gaseous TiMe (name: methyltitanium) was studied in PBE0-D3(BJ)//ωB97X-D3(BJ) (remark: the doublet is spin-contaminated, so the true gap may differ much), where its electronic energy difference E(doublet) − E(quartet) equals 0.46 eV.

hydrogen transfer from adsorbed Ta(CH3O)3(NH) to the N-terminated ε-TaN(10-11) surface to form adsorbed Ta(CH3O)3N was studied in r2SCAN+rVV10//rev-vdW-DF2 (remark: the same calculation in rev-vdW-DF2 missed its lab check), where its forward barrier Ea,fwd, referenced to the adsorbed reactant equals 0.80 eV.